DFT results

wurtzite GaN, +2.4% biaxial strain in the (11-20) plane, other dimensions held
functional: PBE
lowest optical-branch frequency at the BZ center (negative for an imaginary mode): 137.6 cm-1

O₂Ti (Pbcn, No. 60), on the lattice of GeO2
functional: PBEsol
lowest optical-branch frequency at the BZ center (negative for an imaginary mode): 164.6 cm-1
average ε_∞: 7.466
zero-frequency electronic refractive index (directional average): 2.732
measured: unstrained O2Ti (anatase, I41/amd): refractive index = 2.524 (at 589 nm, mean of principal indices); unstrained O2Ti (rutile, P42/mnm): electronic permittivity = 7.37 (weighted mean over directions)

Au4Co2Pd3Sb3 (P3m1)
functional: MACE-MPA-0 (machine-learned potential)
lowest optical-branch frequency at the BZ center (negative for an imaginary mode): 10.18 cm-1

Ti4ZnSnN2 (P-6m2)
functional: PET-OMAD-S (machine-learned potential)
lowest optical-branch frequency at the BZ center (negative for an imaginary mode): 81.60 cm-1

trigonal F₆GeK₂, -1.5% uniaxial strain along [0001]
functional: PBEsol
lowest optical-branch frequency at the BZ center (negative for an imaginary mode): 72.57 cm-1
average ε_∞: 2.114
zero-frequency electronic refractive index (directional average): 1.454
Δn (n_e − n_o): -0.015
measured: unstrained F6GeK2 (P-3m1): refractive index = 1.381 (at 589 nm, least principal value)

SnSi6Ge7 (R3m)
functional: GFN1-xTB (tight binding)
lowest optical-branch frequency at the BZ center (negative for an imaginary mode): 28.25 cm-1

Au₂KLiS₂ (Amm2, No. 38), +0.8% biaxial strain in the (001) plane
functional: r²SCAN+D3(BJ)-ATM
lowest optical-branch frequency at the BZ center (negative for an imaginary mode): -163.6 cm-1

Zr6C5N (P-3m1)
functional: SevenNet-0 (machine-learned potential)
lowest optical-branch frequency at the BZ center (negative for an imaginary mode): 81.97 cm-1

wurtzite GaAs (P63mc), +2.4% uniaxial strain along [0001]
functional: MACE-MPA-0 (machine-learned potential)
lowest optical-branch frequency at the BZ center (negative for an imaginary mode): 61.85 cm-1

BaO₆PbTi₂ (I4mm, No. 107), +2% biaxial strain in the (110) plane, other dimensions held
functional: PBE
lowest optical-branch frequency at the BZ center (negative for an imaginary mode): 79.17 cm-1
average ε_∞: 5.538
zero-frequency electronic refractive index (directional average): 2.353

Cl₂Co, ultrathin sheet, +0.75% uniaxial strain along a shortest lattice vector
functional: PBEsol
lowest optical-branch frequency at the BZ center (negative for an imaginary mode): 155.7 cm-1

MgO₂Zn (Pmn2₁, No. 31), -2.4% uniaxial strain along [001]
functional: rigid-ion Morse (force field)
lowest optical-branch frequency at the BZ center (negative for an imaginary mode): 68.56 cm-1

Si₂Ti (Fm3̄m, No. 225)
functional: vdW-DF-cx
lowest optical-branch frequency at the BZ center (negative for an imaginary mode): 210.2 cm-1

Hf3NbO8 (P-4m2)
functional: MACE-MPA-0 (machine-learned potential)
lowest optical-branch frequency at the BZ center (negative for an imaginary mode): -39.93 cm-1

NiSc (Pm3̄m, No. 221), +3% biaxial strain in the (001) plane
functional: MACE-MPA-0 (machine-learned potential)
lowest optical-branch frequency at the BZ center (negative for an imaginary mode): 151.4 cm-1

Gd₃LaO₆ (P3m1, No. 156)
functional: MACE-MPA-0 (machine-learned potential)
lowest optical-branch frequency at the BZ center (negative for an imaginary mode): 51.43 cm-1